## Si vacancy near the SiO₂/4H-SiC(11̄00) interface, site coordinated to 4 C in the 4H-SiC layer, at a distance of 2.8 Å from interface 1
HSE results
remark: one site in one model; this method missed its lab check
defect effective U parameter centered on charge state -2: 0.62 eV
defect effective U parameter centered on charge state -3: 0.63 eV